DFT results

| Crystal | Symmetry | Method | Remark | Hole mass (harmonic mean over directions) [m_e] |
|---|---|---|---|---|
| BaCaTi2O6 | Imm2 | GGA-PBEsol | doubtful | 1.401 |
| HfGeSi₂O₈ | P3m1, #156 | GGA-PBE | - | 1.742 |